Simulation summary

Calculations on Cr2WO6 [P-31m] with HSE06 hybrid DFT yield a calculated lowest direct bandgap of 3.01 eV.